zinc-blende SiGe (F-43m, No. 216) by DFT (PBE) => a-axis length 5.597 Å, crystal density 3.816 g/cm³, mean nearest-neighbor separation 2.423 Å
rock-salt caesium chloride, under 2 GPa pressure by DFT (r2SCAN) => a-axis length 6.762 Å, crystal density 3.616 g/cm³, mean nearest-neighbor separation 3.381 Å, shortest Cl nearest-neighbour distance 3.381 Å, distance from chlorine to the furthest atom in its first coordination sphere 3.381 Å, volume change -9.957 % [measured: CsCl (halite type, Fm-3m) at ambient pressure: density 3.23 g/cm³ (high-temperature phase); CsCl (rock-salt, Fm-3m) at ambient pressure: a = 7.1 Å (high-temperature phase, above 445 C)]